Calculated properties

Q: What does rev-vdW-DF2 give for a single B-for-Ti substitution 1.0 Å deep in the Si-terminated C49-TiSi$_{2}$(021) slab (axes a < c < b, B relaxes off the site) (remark: this method missed its lab check on pure metals; the real surface would probably be partly covered by its own adatoms; a host atom moved far off its site; metastable, as a structure with a displaced host atom lies lower; reference state: a host atom moved far off its site)?
A: The E$_{seg}$ (vs. equivalent site 4.5 Å deep, negative when this site is preferred) is -0.93 eV.

Q: What does HSE06 on r2SCAN geometries give for Ca on Al's site at the prismatic stacking fault on (11-20) in AlN (space group P63mc) (with a shift of 1/2[1-101], charge -1) (remark: not checked against measurements)?
A: The segregation energy at the site closest to the fault plane (negative = bound) is -0.669 eV.

Task: estimate the PBEsol on r2SCAN geometries result for Rh solute atom at an Cu lattice site, coherent TB on (111), in Cu (space group Fm$\bar{3}$m) (remark: not checked against measurements).
Answer: segregation energy at the site closest to the fault plane (negative = bound) 0.013 eV and segregation energy at the lowest-energy site near the fault (negative = bound) -0.008 eV

Task: estimate the rev-vdW-DF2 result for Co/Si-terminated CoSi(100) with one Si atom in the outermost plane replaced by H (H sits at the side of the vacancy, whose formation is included) (remark: this method missed its lab check on pure metals; run without spin, though it may be magnetic).
Answer: E$_{seg}$ (vs. equivalent site 4.4 Å deep, negative when this site is preferred) -0.38 eV

Q: What does r2SCAN (VASP) give for the Al vacancy at the coherent twin boundary on (111) in Al3Sc (space group Pm-3m) (a mirror twin) (remark: not checked against measurements)?
A: The segregation energy at the site closest to the fault plane (negative = bound) is -0.136 eV.

Q: What does r2SCAN give for Pb_Ru at the (0001) I1 stacking fault in Ru (space group P6$_{3}$/mmc) (remark: not checked against measurements; the reference site may not be converged)?
A: The segregation energy at the site closest to the fault plane (negative = bound) is -0.700 eV.

Task: estimate the HSE06 on r2SCAN geometries (VASP) result for Sn substituting for Si at the (0001) triple Shockley-type stacking fault, (5,3) in Zhdanov notation, in SiC (space group P6$_{3}$mc) (polytype 4H, Zhdanov numbers along the outward normal of the Si face, net charge 0) (remark: not checked against measurements).
Answer: stacking-fault segregation energy (site closest to the fault plane, bulk h-site reference, negative if favorable) 0.043 eV and segregation energy at the most stable site near the fault (relative to the bulk hexagonal site, negative if bound) -0.001 eV

Task: estimate the PBEsol on r2SCAN geometries result for Ga-site As at the (11$\bar{2}$0) prism-plane stacking fault in GaN (space group P6$_{3}$mc) (1/2[1$\bar{1}$01] translation, in the 0 charge state) (remark: not checked against measurements).
Answer: segregation energy at the site closest to the fault plane (negative = bound) -1.164 eV

Q: What does RPBE on r2SCAN geometries give for Mn solute atom at an Al lattice site, coherent TB on (111), in Al (space group Fm$\bar{3}$m) (remark: not checked against measurements; the reference site may not be converged)?
A: The segregation energy at the site closest to the fault plane (negative = bound) is 0.022 eV and the segregation energy at the lowest-energy site near the fault (negative = bound) is 0.020 eV.

Q: What does PBEsol on r2SCAN geometries give for V on Mo's site at the top of the slip by 1/2[11-1] on (112) in Mo (space group Im-3m) (remark: not checked against measurements)?
A: The segregation energy at the site closest to the fault plane (negative = bound) is 0.127 eV and the segregation energy at the lowest-energy site near the fault (negative = bound) is 0.074 eV.

Q: What does BEEF-vdW on rescaled rev-vdW-DF2 geometries give for O in place of one Al atom in the top plane of the Al/Ir-terminated IrAl(110) surface (O relaxes off the site) (remark: the same calculation in rev-vdW-DF2 missed its lab check on pure metals; reference state: a whole plane shifted sideways, so it may depend on the slab's size)?
A: The E$_{seg}$ (vs. equivalent site 4.4 Å deep, negative when this site is preferred) is -2.52 eV.

Q: What does RPBE on rescaled rev-vdW-DF2 geometries give for Sn replacing one Ni atom in the topmost atomic layer of the Ni-terminated (100) surface of δ-Ni$_{2}$Si (cell edges b₀ < a₀ < c₀) (remark: the same calculation in rev-vdW-DF2 missed its lab check on pure metals)?
A: The E$_{seg}$ (vs. equivalent site 4.4 Å deep, negative when this site is preferred) is -3.46 eV.

Task: estimate the RPBE on r2SCAN geometries result for Te on Rh's site at the top of the slip by 1/6[11-2] on (111) in Rh (space group Fm-3m) (remark: not checked against measurements).
Answer: segregation energy at the site closest to the fault plane (negative = bound) -0.250 eV

Q: What does RPBE on rescaled rev-vdW-DF2 geometries give for Ga substituting for one Ir atom at a depth of 0.8 Å in Si-terminated IrSi(011) (unit cell with b < a < c, Ga leaves the site during geometry optimization) (remark: the same calculation in rev-vdW-DF2 missed its lab check on pure metals; reference state: a whole plane shifted sideways, so it may depend on the slab's size)?
A: The E$_{seg}$ (vs. equivalent site 3.5 Å deep, negative when this site is preferred) is -0.46 eV.

Task: estimate the r2SCAN result for Sn_As at the (111) intrinsic stacking fault in AlAs (space group F$\bar{4}$3m) (q = -1) (remark: not checked against measurements).
Answer: dopant segregation energy at the site closest to the fault plane, taken from the side of the polar fault with the lower dopant energy, negative values meaning segregation is favored -0.005 eV and dopant segregation energy at the most favorable site near the fault, taken from the side of the polar fault with the lower dopant energy, negative values meaning segregation is favored -0.010 eV

Task: estimate the r2SCAN result for Se replacing O at the I$_{2}$ fault, (0001) plane, in ZnO (space group P6$_{3}$mc) (q = 0) (remark: not checked against measurements).
Answer: segregation energy at the site closest to the fault plane (negative = bound) -0.120 eV and change in fault energy per 1% of sites, estimated for a dilute random solid solution -1.3 mJ/m²

Task: estimate the PBEsol on rescaled r2SCAN geometries (VASP) result for interstitial K at the (111) extrinsic stacking fault in Si (space group Fd$\bar{3}$m) (q = +1) (remark: not checked against measurements).
Answer: minimum segregation energy over sites in or beside the fault (negative for attraction) -1.476 eV

Task: estimate the RPBE on r2SCAN geometries result for substitutional V on the Al sublattice at an anti-phase boundary on (110) in AlNi (space group Pm$\bar{3}$m) (R = 1/2[1$\bar{1}$1], after in-plane sliding away from the ideal structure) (remark: not checked against measurements).
Answer: segregation energy at the site closest to the fault plane (negative = bound) -0.135 eV

Q: What does r2SCAN give for Ni on Ru's site at the antiphase boundary on (110) in RuAl (space group Pm-3m) (with a shift of 1/2[1-11], after sliding sideways from the ideal structure) (remark: not checked against measurements)?
A: The segregation energy at the site closest to the fault plane (negative = bound) is 0.498 eV and the segregation energy at the lowest-energy site near the fault (negative = bound) is -0.031 eV.

Q: What does PBEsol on r2SCAN geometries give for manganese on the iridium sublattice at the γ$_{us}$ configuration for (111) slip by 1/6[11$\bar{2}$] in Ir (space group Fm$\bar{3}$m) (remark: not checked against measurements; this method finds another magnetic state)?
A: The segregation energy at the site closest to the fault plane (negative = bound) is -0.023 eV.

Q: What does PBEsol on rescaled r2SCAN geometries (VASP) give for Sb_Ga at the (111) intrinsic stacking fault in GaP (space group F$\bar{4}$3m) (q = 0) (remark: not checked against measurements)?
A: The segregation energy at the site closest to the fault plane (negative = bound) is -0.275 eV.

Q: What does PBEsol on r2SCAN geometries give for In_Ga at the (111) intrinsic stacking fault in GaSb (space group F$\bar{4}$3m) (q = 0) (remark: not checked against measurements)?
A: The segregation energy at the site closest to the fault plane (negative = bound) is -0.029 eV.

Task: estimate the r2SCAN (VASP) result for C on P's site at the coherent twin boundary on (111) in InP (space group F-43m) (a rotation twin, charge -1) (remark: not checked against measurements; uncertain by about 0.005 eV from the potential step across the fault).
Answer: dopant segregation energy at the site closest to the fault plane, taken from the side of the polar fault with the lower dopant energy, negative values meaning segregation is favored 0.026 eV and dopant segregation energy at the most favorable site near the fault, taken from the side of the polar fault with the lower dopant energy, negative values meaning segregation is favored 0.011 eV

Q: What does RPBE on r2SCAN geometries give for Bi on W's site at the coherent twin boundary on (112) in W (space group Im-3m) (remark: not checked against measurements)?
A: The segregation energy at the site closest to the fault plane (negative = bound) is -0.427 eV and the segregation energy at the lowest-energy site near the fault (negative = bound) is -0.596 eV.

Q: What does HSE06 on r2SCAN geometries give for Fe_Zn at the (111) intrinsic stacking fault in ZnSe (space group F$\bar{4}$3m) (q = +1) (remark: not checked against measurements)?
A: The dopant segregation energy at the site closest to the fault plane, taken from the side of the polar fault with the lower dopant energy, negative values meaning segregation is favored is -0.003 eV.

Task: estimate the PBEsol on r2SCAN geometries result for Sn_Pt at the (111) intrinsic stacking fault in Pt (space group Fm$\bar{3}$m) (remark: not checked against measurements).
Answer: segregation energy at the site closest to the fault plane (negative = bound) -0.153 eV

Task: estimate the PBEsol on r2SCAN geometries result for Te replacing Hf at the I$_{2}$ fault, (0001) plane, in Hf (space group P6$_{3}$/mmc) (remark: not checked against measurements).
Answer: segregation energy at the site closest to the fault plane (negative = bound) -0.575 eV

Q: What does PBEsol on rescaled r2SCAN geometries (VASP) give for Bi on Ge's site at the coherent twin boundary on (111) in Ge (space group Fd-3m) (charge +1) (remark: not checked against measurements)?
A: The segregation energy at the site closest to the fault plane (negative = bound) is -0.071 eV.

Q: What does RPBE on r2SCAN geometries give for platinum on the titanium sublattice at the γ$_{us}$ configuration for (110) slip by 1/2[1$\bar{1}$0] in TiN (space group Fm$\bar{3}$m) (remark: not checked against measurements; a lower structure may be missing)?
A: The segregation energy at the site closest to the fault plane (negative = bound) is -2.000 eV and the segregation energy at the lowest-energy site near the fault (negative = bound) is -2.531 eV.

Q: What does r2SCAN (VASP) give for substitutional Mn on the Ga site at the (111) extrinsic stacking fault in GaAs (space group F$\bar{4}$3m) (q = -1) (remark: not checked against measurements; uncertain by about 0.005 eV from the potential step across the fault)?
A: The dopant segregation energy at the site closest to the fault plane, taken from the side of the polar fault with the lower dopant energy, negative values meaning segregation is favored is 0.000 eV and the dopant segregation energy at the most favorable site near the fault, taken from the side of the polar fault with the lower dopant energy, negative values meaning segregation is favored is -0.021 eV.

Task: estimate the HSE06 on r2SCAN geometries result for He in an interstitial site at the intrinsic (111) stacking fault in CdTe (space group F$\bar{4}$3m) (q = 0) (remark: not checked against measurements).
Answer: defect–fault interaction energy at the energetically preferred fault site, negative if attractive -0.079 eV

Q: What does PBEsol on r2SCAN geometries give for silver on the niobium sublattice at the γ$_{us}$ configuration for (110) slip by 1/2[1$\bar{1}$1] in Nb (space group Im$\bar{3}$m) (remark: not checked against measurements)?
A: The segregation energy at the site closest to the fault plane (negative = bound) is 0.107 eV and the segregation energy at the lowest-energy site near the fault (negative = bound) is 0.080 eV.